Computed values

Compound  Case  Theory  Remark  Result
amorphous gallium-zinc oxide (5:1 Ga:Zn)  metal with a share of the trapped electrons at interstitial H (charge -1; with two electrons trapped on metals)  LAK ΔSCF on r²SCAN geometries  not checked against measurements; a learned potential made the glass; some sites may ionize in a larger cell; some sites aren't minima in HSE06; most sites include a lasting rearrangement of the glass  1-sigma scatter of the Ga 2p core-electron binding energy shift (ΔCEBE) across 57 sites where the atom concerned is gallium 0.30 eV
low-density amorphous structure of InGaZnO$_{4}$ at 5.53 grams per cubic centimetre  metal atom (of those within 4 Å) whose 1s level changes most at interstitial H (charge +1)  HSE06 ΔSCF on r²SCAN geometries  not checked against measurements; a learned potential made the glass; some sites include a lasting rearrangement of the glass  1-sigma scatter of the Ga 2p core-electron binding energy shift (ΔCEBE) across 12 sites where the atom concerned is gallium 0.28 eV; 1-sigma scatter of the In 3d core-electron binding energy shift (ΔCEBE) across 12 sites where the atom concerned is indium 0.34 eV
a-InGaZnO (In:Ga:Zn = 1:3:2)  nearest metal to an H on metal at an O vacancy holding two H (charge +2)  HSE06 ΔSCF on r²SCAN geometries  not checked against measurements; a learned potential made the glass; some sites include a lasting rearrangement of the glass  1-sigma scatter of the Ga 2p core-electron binding energy shift (ΔCEBE) across 7 sites where the atom concerned is gallium 0.44 eV
amorphous gallium-zinc oxide (1:2 Ga:Zn)  metal atom (of those within 4 Å) whose 1s level changes most at an O vacancy (charge +2)  r²SCAN ΔSCF  not checked against measurements; a learned potential made the glass; some sites include a lasting rearrangement of the glass  1-sigma scatter of the Ga 2p core-electron binding energy shift (ΔCEBE) across 6 sites where the atom concerned is gallium 0.47 eV
Ga$_{2}$O$_{3}$ in the amorphous state  nearest metal to an H on metal at interstitial H (charge -1)  HSE06 ΔSCF on r²SCAN geometries  not checked against measurements; a learned potential made the glass; some sites aren't minima in HSE06; some sites include a lasting rearrangement of the glass; most sites probably have a lower form  1-sigma scatter of the Ga 2p core-electron binding energy shift (ΔCEBE) across 33 sites where the atom concerned is gallium 0.25 eV
amorphous In-Ga-Zn oxide (In:Ga:Zn = 2:1:1)  nearest metal to an H on metal at an O vacancy holding one H (charge -1; with two electrons trapped on metals)  HSE06 ΔSCF on r²SCAN geometries  not checked against measurements; a learned potential made the glass; most sites may ionize in a larger cell; some sites aren't minima in HSE06; some sites include a lasting rearrangement of the glass; most sites are probably less stable than at charge +1  1-sigma scatter of the Ga 2p core-electron binding energy shift (ΔCEBE) across 10 sites where the atom concerned is gallium 0.37 eV
amorphous indium-gallium oxide (2:1 In:Ga)  nearest metal to an H on metal at an O vacancy holding one H (charge -1; with two electrons trapped on metals)  HSE06 ΔSCF on r²SCAN geometries  not checked against measurements; a learned potential made the glass; most sites may ionize in a larger cell; some sites aren't minima in HSE06; some sites include a lasting rearrangement of the glass; most sites are probably less stable than at charge +1  1-sigma scatter of the Ga 2p core-electron binding energy shift (ΔCEBE) across 15 sites where the atom concerned is gallium 0.33 eV
a-InGaZnO (In:Ga:Zn = 1:3:6)  metal with a share of the trapped electrons at interstitial H (charge -1; with two electrons trapped on metals)  LAK ΔSCF on r²SCAN geometries  not checked against measurements; a learned potential made the glass; some sites may ionize in a larger cell; some sites include a lasting rearrangement of the glass; most sites are probably less stable than at charge +1  1-sigma scatter of the Ga 2p core-electron binding energy shift (ΔCEBE) across 11 sites where the atom concerned is gallium 0.21 eV
amorphous gallium-zinc oxide (2:1 Ga:Zn)  nearest metal to an H on metal at an O vacancy holding one H (charge +1)  r²SCAN ΔSCF  not checked against measurements; a learned potential made the glass; some sites include a lasting rearrangement of the glass  1-sigma scatter of the Ga 2p core-electron binding energy shift (ΔCEBE) across 23 sites where the atom concerned is gallium 0.34 eV